Simulation summary

r²SCAN predicts that LuHfNi2P2 [P63/mmc] has a volume per atom of 15 Å^3/atom.

r²SCAN+U gives ZnCoW2O8 [P2, No. 3] a volume per atom of 11 Å^3/atom.